AlNi [Pm-3m], O_{i} | r2SCAN + defect scattering theory (remark: not checked against measurements) | residual resistivity increase per at.% of defects, dilute limit: 11.1 μΩ cm per at.%
Al3Ru2 [I4/mmm], O substituting for Al in an off-center position, the 4e Al site | LAK + defect scattering theory (remark: not checked against measurements) | isotropic average of the dilute-limit defect resistivity per at.%: 55.3 μΩ cm per at.%
WAl5 [P6322], v_{Al}, the 6g Al site | r2SCAN + defect scattering theory (remark: not checked against measurements; only the initial slope, as a whole at.% may add far less; may not be converged with the cell's size) | isotropic average of the dilute-limit defect resistivity per at.%: 11.5 μΩ cm per at.% | Δρ_0,a/c in the dilute limit: 11.1 μΩ cm per at.% | residual resistivity increase per at.% of defects along [001], dilute limit: 12.2 μΩ cm per at.%
AlPd [P213], N_{i} | PBEsol + defect scattering theory (remark: not checked against measurements) | residual resistivity increase per at.% of defects, dilute limit: 64.0 μΩ cm per at.%